DFT results

With rev-vdW-DF2 on r²SCAN+rVV10 geometries, we obtain for the reaction S-S + NH3 → S-NH2 + H-S of one molecule with one S-S bond in amorphous GeS2 (at one 2.05 Å bond picked for a low transition state and for a low product, with the attacked S bonded to 1 S and 1 Ge, and the leaving S to 1 S and 1 Ge at an angle of 104° to the bond) (remark: barely checked against measurements; a learned potential made the glass; other bonds change too; probably about 0.2 eV too low, to judge by coupled cluster on molecules; includes the molecule's move from another atom, where it may react more easily) an activation barrier ΔE‡ referenced to the molecule's most stable precursor state at the bond of 1.90 eV.

Calculations on the etch step *GaBr + Br2(g) → *GaBr-Br + Br (on 1 As), where Br is shared with Ga (Br2 splitting its Br-Br bond; once the site has reacted with 1 Br2) on pristine GaAs(110) (1.35 nm² surface cell) with rev-vdW-DF2//r²SCAN+rVV10 (remark: not checked against measurements; a barrierless path may exist; a higher saddle may lie on the way; a lower path may exist; the molecule first splits at other atoms; the saddle covers only a later part of the step) yield a forward barrier from the starting geometry of the path of 0.57 eV and a transition state energy E_TS referenced to the free reactants of -1.45 eV.

With RPBE//r²SCAN+rVV10, we obtain for the etch step (*Ge)(*GeH)2GeH + Br(g) → (*Ge)(*GeH)2Ge• + HBr(g) (Br• taking H) on H-terminated Ge(110) (one H per surface Ge atom) (1.36 nm² surface cell) (remark: r2SCAN+rVV10 missed its lab check on barriers; a barrierless path may exist; a higher saddle may lie on the way; a lower path may exist; other bonds change too; semilocal DFT tends to lower or remove radicals' barriers; the etchant has already bound at the start; the saddle may be that of another motion) a forward barrier from the starting geometry of the path of 0.59 eV and a max(E_later − E_earlier) over all pairs of states on the reaction pathway, desorption included of 0.59 eV.

Calculations on the reaction N-H* + TiBr4 → N-TiBr3* + HBr (first ligand exchange) on β-Si3N4(0001) with 6.0 NH2 and 6.0 NH per nm² (1.50 nm² cell) with r²SCAN+rVV10 (remark: this method missed its lab check on barriers; a lower path may exist) yield an E_a, measured from an intermediate of 0.89 eV, a transition state energy E_TS referenced to the non-interacting reactants of -0.06 eV, an activation energy of the back reaction from an intermediate of 0.24 eV and an overall barrier E_b (biggest climb from any state to a downstream state, up to and including desorption) of 0.93 eV.

Calculations on the etch step (*C)2(*CH)CH + H(g) → (*C)2CH2 + *CH• (H• breaking the C-C dimer bond) on diamond(100)-(2×1) surface whose dimer atoms each carry one H (1.01 nm² surface cell) with r²SCAN+rVV10 (remark: this method missed its lab check on barriers; semilocal DFT tends to lower or remove radicals' barriers) yield an activation barrier relative to the adsorbed state of 1.45 eV, an apparent activation barrier relative to the separated reactants of 1.36 eV, a reverse activation barrier, E_a,rev of 2.21 eV and an effective activation energy E_a,eff (largest uphill climb from any state to a later one) of 1.45 eV.

Calculations on the reaction O-SiH2(NHtBu)* + NH2 → O-SiH(NHtBu)* + NH3 (hydrogen abstraction by a radical; following O-H* + SiH2(NHtBu)2 → O-SiH2(NHtBu)* + tBuNH2; the grafted Si is bonded to one O of the surface) on (101) surface of α-cristobalite SiO2 with 4.9 Q³ silanols per nm² (1.63 nm² supercell) with RPBE//r²SCAN+rVV10 (remark: not checked against measurements; depends by tenths of an eV on whether the radical is hydrogen-bonded; depends on whether the radical takes a hydrogen bond) yield an energy barrier relative to the adsorbed reactants of 0.09 eV, a transition state energy E_TS referenced to the non-interacting reactants of -0.01 eV, a back-reaction barrier from the surface-bound products of 1.06 eV and an overall barrier E_b (biggest climb from any state to a downstream state, up to and including desorption) of 0.14 eV.

Calculations on the reaction O-H* + Zr(MeCp)2Me(OMe) → O-Zr(MeCp)2Me* + MeOH (first ligand exchange) on hydroxylated m-ZrO2(-111) (4.5 bridging OH nm⁻²) (1.33 nm² supercell) with HSE06-D3(BJ)//r²SCAN+rVV10 (remark: r2SCAN+rVV10 missed its lab check on barriers; a higher saddle may lie on the way) yield an energy barrier relative to the adsorbed reactants of 0.69 eV, a transition state energy E_TS referenced to the non-interacting reactants of -1.36 eV, a back-reaction barrier from the surface-bound products of 0.24 eV and an overall barrier E_b (biggest climb from any state to a downstream state, up to and including desorption) of 0.70 eV.

Calculations on the reaction OH* + N2H4 → NHNH2* + H2O (surface group's replacement) on hydroxylated ZnO (wurtzite) (0001), 5.6 bridging OH/nm^2 (1.08 nm² surface cell) with rev-vdW-DF2//r²SCAN+rVV10 (remark: not checked against measurements; a more strongly bound state lies off this path; the polar slab has an unscreened field; the product isn't quite the equation's) yield an activation barrier relative to the adsorbed state of 0.19 eV and a max(E_j − E_i) over all states i and later states j of the reaction path, including the desorbed state of 1.13 eV.

With rev-vdW-DF2//r²SCAN+rVV10, we obtain for the reaction SiH2Cl2(g) → SiH2Cl* + Cl* (dissociative adsorption; SiH2Cl goes to the Ge atom and Cl to the Sn atom) at neighbouring atoms of two dimers in one row (bare Ge and bare Sn) on otherwise H-saturated Ge(001)(2×1) (2.56 nm² surface cell) (remark: r2SCAN+rVV10 missed its lab check on barriers) an activation barrier relative to the adsorbed state of 0.56 eV, a relative energy of the transition state (zero = separated reactants) of 0.12 eV, a barrier for the reverse reaction of 1.40 eV and a maximum uphill energy along the reaction pathway, from any state to any later one of 0.56 eV.

Calculations on the reaction O-H* + O-InCl2* → (O)2InCl* + HCl (later ligand exchange; following O-H* + InCl3 → O-InCl2* + HCl; the grafted In is bonded to one O and one OH of the surface) on hydroxylated bixbyite In2O3(111) surface with a bridging OH density of 3.4 nm⁻² (1.78 nm² surface cell) with HSE06-D3(BJ)//r²SCAN+rVV10 (remark: r2SCAN+rVV10 missed its lab check on barriers) yield an activation energy of 2.43 eV, a reverse activation barrier with an intermediate as starting state of 0.16 eV and a max(E_j − E_i) over all states i and later states j of the reaction path, including the desorbed state of 2.85 eV.

With rev-vdW-DF2//r²SCAN+rVV10, we obtain for the reaction Si-H* + AlMeCl2 → Si-AlCl2* + CH4 (ligand exchange on a hydrogen-ended surface) on H:Si(100)-2×1 with both atoms of every dimer singly terminated (1.18 nm² supercell) (remark: not checked against measurements) an energy barrier relative to the adsorbed reactants of 1.29 eV, a transition state energy E_TS referenced to the non-interacting reactants of 0.63 eV, a back-reaction barrier from the surface-bound products of 1.43 eV and an overall barrier E_b (biggest climb from any state to a downstream state, up to and including desorption) of 1.29 eV.

With HSE06-D3(BJ)//r²SCAN+rVV10, we obtain for the ligand transfer F* + Ga(NMe2)3 → NMe2* + GaF(NMe2)2, which hands NMe2 to a top La atom (originally bonded to 9 F) on LaF3(0001) (1.33 nm² surface cell) (remark: r2SCAN+rVV10 missed its lab check on barriers; a higher saddle may lie on the way; a lower path may exist) an activation barrier relative to the adsorbed state of 1.70 eV, an apparent activation barrier relative to the separated reactants of -0.20 eV, an energy barrier of the back reaction from the adsorbed products of 0.25 eV and a largest cumulative energy rise from any state to a later one on the reaction and desorption pathway of 2.98 eV.

With HSE06-D3(BJ)//r²SCAN+rVV10, we obtain for the reaction SiH2Cl2(g) + NH2* → NH(SiH2Cl)* + HCl(g) (exchange with a surface group; the two bonds swap partners) at a surface Ga atom on otherwise unpassivated GaN(10-10) surface (neighbouring N atom carrying H, lateral cell area 1.32 nm²) (remark: not checked against measurements; a barrierless path may exist; a lower path may exist) an activation barrier from an intermediate of 1.62 eV, a relative energy of the transition state (zero = separated reactants) of -0.78 eV, a reverse activation barrier with an intermediate as starting state of 1.20 eV and a max(E_j − E_i) over all states i and later states j of the reaction path, including the desorbed state of 1.85 eV.

Calculations on the reaction P=O + H2 → P(H)-OH of one molecule with one P=O bond in BPSG (Si28B6P4O75 model, Si:B:P = 14:3:2) (for the bond with the lowest-lying transition state identified) with r²SCAN on r²SCAN+rVV10 geometries (remark: barely checked against measurements; the glass is a bond-switching model; probably about 0.2 eV too low, to judge by coupled cluster on molecules) yield an activation barrier ΔE‡ referenced to the molecule's most stable precursor state at the bond of 1.24 eV.

With r²SCAN on r²SCAN+rVV10 geometries, we obtain for the reaction Hf-O + HCl → Hf-Cl + H-O of one molecule with one Hf-O bond in non-crystalline Hf2Si2O5N2 (for the bond with the lowest-lying transition state identified) (remark: barely checked against measurements; a learned potential made the glass; probably about 0.2 eV too low, to judge by coupled cluster on molecules; the search is unsure in glasses with a metal; the molecule may have easier ways to react; the attacked bond doesn't fully break) an activation barrier ΔE‡ referenced to the molecule's most stable precursor state at the bond of 0.08 eV.

With rev-vdW-DF2//r²SCAN+rVV10, we obtain for the reaction SiH4 → SiH3* + H* (dissociative adsorption) on Au(111) clean surface (1.16 nm² surface cell) (remark: r2SCAN+rVV10 missed its lab check on barriers) an activation barrier relative to the adsorbed state of 0.51 eV, a relative energy of the transition state (zero = separated reactants) of 0.28 eV, a barrier for the reverse reaction of 0.43 eV and a maximum uphill energy along the reaction pathway, from any state to any later one of 0.51 eV.